{"formula": "Ca2MnPuO6", "sg": "R-3", "xc": "r2SCAN+U", "site moments (Mn) [μB]": 2.89, "site moments (Pu) [μB]": 3.40, "site moments (O) [μB]": -0.05}
{"formula": "Pt12Pd3Fe", "sg": "P4/mmm", "xc": "r2SCAN", "site moments (Fe) [μB]": 3.56}
{"formula": "Ce3NS3", "sg": "Pnma", "xc": "r2SCAN", "site moments (N) [μB]": -0.05}
{"formula": "Fe7Mn", "sg": "Im-3m", "xc": "r2SCAN", "site moments (Mn) [μB]": 3.40}
{"formula": "Pt5Pd2V", "sg": "Pbam", "xc": "r2SCAN", "site moments (V) [μB]": 1.17, "site moments (Pd) [μB]": -0.08}
{"formula": "Pt6Ni2Ge", "sg": "C2/m", "xc": "r2SCAN", "site moments (Ni) [μB]": 0.97}
{"formula": "VZnBaF7", "sg": "P21/c", "xc": "r2SCAN+U", "site moments (V) [μB]": 1.50}
{"formula": "IrCa6Ba2", "sg": "Fm-3m", "xc": "r2SCAN", "site moments (Ba) [μB]": 0.11, "site moments (Ir) [μB]": 0.05}
{"formula": "CrAl7", "sg": "Fm-3m", "xc": "r2SCAN", "site moments (Cr) [μB]": 3.24}
{"formula": "SrMnRhO6", "sg": "P312", "xc": "r2SCAN", "site moments (Mn) [μB]": 2.33, "site moments (Rh) [μB]": -1.10, "site moments (O) [μB]": -0.19}
{"formula": "Na2InVF6", "sg": "P1", "xc": "r2SCAN+U", "site moments (V) [μB]": 1.53}
{"formula": "YUF6", "sg": "Fm-3m", "xc": "r2SCAN+U", "site moments (U) [μB]": 2.50}
{"formula": "BaNbV2O8", "sg": "P-3m1", "xc": "r2SCAN+U", "site moments (Nb) [μB]": 0.21, "site moments (V) [μB]": 0.26}
{"formula": "C14H20CuN4O12Zn", "sg": "P-1", "xc": "r2SCAN+rVV10", "site moments (Cu) [μB]": 0.64}
{"formula": "CuNi5Fe6", "sg": "Cmmm", "xc": "r2SCAN", "site moments (Cu) [μB]": 0.13}
{"formula": "VBaOF4", "sg": "Fdd2", "xc": "r2SCAN+U", "site moments (V) [μB]": 0.73, "site moments (O) [μB]": -0.11}
{"formula": "RbPuIrO6", "sg": "C2/m", "xc": "r2SCAN+U", "site moments (Ir) [μB]": -0.69}
{"formula": "AuAgPd14", "sg": "Amm2", "xc": "r2SCAN", "site moments (Au) [μB]": 0.04}
{"formula": "CdCu3K4F12", "sg": "Im-3m", "xc": "r2SCAN", "site moments (Cu) [μB]": 0.77}
{"formula": "ReBr5", "sg": "P-1", "xc": "r2SCAN+rVV10", "site moments (Re) [μB]": 1.33}
{"formula": "EuTiSbO6", "sg": "P312", "xc": "r2SCAN", "site moments (Eu) [μB]": 5.97}
{"formula": "Cu2Eu2CaO6", "sg": "C2/c", "xc": "r2SCAN", "site moments (Eu) [μB]": 6.11, "site moments (Cu) [μB]": 0.51}
{"formula": "LiPuO3", "sg": "Pnma", "xc": "r2SCAN", "site moments (Pu) [μB]": 2.75}
{"formula": "vanadium diselenide (VSe2)", "sg": "R-3m", "xc": "r2SCAN+rVV10", "site moments (V) [μB]": 1.23, "site moments (Se) [μB]": -0.13}